{"compound": "Ca₂Zn(BO₃)₂", "space_group": "C2/m, #12", "method": "r2SCAN", "electron density of states mass [m_e]": 0.50, "effective density of conduction states at 300 K [per cm³]": 8.8e+18, "distance to the next conduction band [eV]": 0.15, "hole mass [m_e]": 1.6, "hole density of states mass [m_e]": 4.5, "effective density of valence states at 300 K [per cm³]": 2.4e+20}
{"compound": "KCuPaSe₃", "space_group": "Cmcm, #63", "method": "r2SCAN+rVV10", "electron density of states mass [m_e]": 8.5, "effective density of conduction states at 300 K [per cm³]": 6.2e+20, "distance to the next conduction band of its spin [eV]": 0.00, "hole density of states mass [m_e]": 24, "effective density of valence states at 300 K [per cm³]": 2.9e+21, "distance to the next valence band of its spin [eV]": 0.00}